PBE0-D3(BJ)//ωB97X-D3(BJ) gives the gas-phase dissociative ionization e⁻ + La(NH2)(OiPr)2 → La(OiPr)2⁺ + NH2 + 2 e⁻ (remark: not checked against measurements) a thermochemical onset at 0 K of 8.41 eV.
r2SCAN-D4//ωB97X-D3(BJ) predicts that the gas-phase dissociative ionization e⁻ + MnCp(CO)2(OH2) → Mn(CO)2(OH2)⁺ + Cp + 2 e⁻ (remark: not checked against measurements) has a thermochemical onset at 0 K of 10.12 eV.
CCSD(T)//ωB97X-D3(BJ) predicts that the gas-phase dissociative electron attachment e⁻ + Mo(NtBu)(OH) → Mo(OH)⁻ + NtBu (remark: not checked against measurements; some of this molecule's thresholds have a large triples correction) has a thermochemical onset at 0 K of 4.39 eV.
CCSD(T)//ωB97X-D3(BJ) predicts that the gas-phase dissociative ionization e⁻ + Sn(vinyl)3 → Sn(vinyl)2 + C2H3⁺ + 2 e⁻ (remark: not checked against measurements) has a thermochemical onset at 0 K of 10.49 eV.
ωB97M-V//ωB97X-D3(BJ) predicts that the gas-phase dissociative ionization e⁻ + Pd(OH)(dmap) → Pd(dmap)⁺ + OH + 2 e⁻ (dmap: 1-dimethylamino-2-propoxo) (remark: not checked against measurements) has a thermochemical onset at 0 K of 9.68 eV.
B2GP-PLYP-D3(BJ)//ωB97X-D3(BJ) predicts that the gas-phase dissociative ionization e⁻ + TiH(iPr)3 → TiH(iPr)2⁺ + iPr + 2 e⁻ (remark: not checked against measurements) has a thermochemical onset at 0 K of 7.92 eV.
B2GP-PLYP-D3(BJ)//ωB97X-D3(BJ) predicts that the gas-phase dissociative electron attachment e⁻ + ScCp2(SiH3) → ScCp2 + SiH3⁻ (remark: not checked against measurements) has a thermochemical onset at 0 K of 1.37 eV.
ωB97M-V//ωB97X-D3(BJ) gives the gas-phase dissociative electron attachment e⁻ + Fe(OAc)3 → Fe(OAc)2 + OAc⁻ (remark: not checked against measurements) a thermochemical onset at 0 K of -0.39 eV.
PBE0-D3(BJ)//ωB97X-D3(BJ) predicts that the gas-phase dissociative ionization W(CO)5(thf) + e⁻ → W(CO)5⁺ + C4H8O + 2 e⁻ (thf: tetrahydrofuran) (remark: not checked against measurements) has a thermochemical onset at 0 K of 9.61 eV.
r2SCAN-D4//ωB97X-D3(BJ) gives the gas-phase dissociative electron attachment e⁻ + Ge(hmds)2 → Ge(hmds)⁻ + hmds (hmds: bis(trimethylsilyl)amido) (remark: not checked against measurements) a thermochemical onset at 0 K of 2.36 eV.
ωB97M-V//ωB97X-D3(BJ) gives the CO⁺ + Mn(SiH3)(CO)4 + 2e⁻ fragmentation channel of gas-phase Mn(SiH3)(CO)5 under electron impact (remark: not checked against measurements) a thermochemical onset at 0 K of 15.96 eV.
B2GP-PLYP-D3(BJ)//ωB97X-D3(BJ) predicts that the gas-phase ion-pair formation e⁻ + Mo(NtBu)2(NMe2) → Mo(NtBu)2⁻ + NMe2⁺ (rearranged) + e⁻ (remark: not checked against measurements) has a thermochemical onset at 0 K of 8.46 eV.
CCSD(T)//ωB97X-D3(BJ) predicts that the gas-phase dissociative electron attachment e⁻ + CoBr(CO)3 → Co(CO)3⁻ + Br (remark: not checked against measurements; a large triples correction; a ground state's spin is unsure) has a thermochemical onset at 0 K of 0.75 eV.
PBE0-D3(BJ)//ωB97X-D3(BJ) gives the gas-phase dissociative ionization e⁻ + Y(NEtMe)2(OH) → Y(NEtMe)2 + OH⁺ + 2 e⁻ (remark: not checked against measurements) a thermochemical onset at 0 K of 18.16 eV.
r2SCAN-D4//ωB97X-D3(BJ) gives the gas-phase dissociative electron attachment e⁻ + InMe(NMe3) → In(NMe3)⁻ (as loosely held pieces) + CH3 (remark: not checked against measurements; another form is lower in this method) a thermochemical onset at 0 K of 1.92 eV.
CCSD(T)//ωB97X-D3(BJ) predicts that the gas-phase dissociative ionization e⁻ + CoCp(C2H4) → Co(C2H4) + Cp⁺ + 2 e⁻ (remark: not checked against measurements; spin-contaminated; a ground state's spin is unsure) has a thermochemical onset at 0 K of 12.71 eV.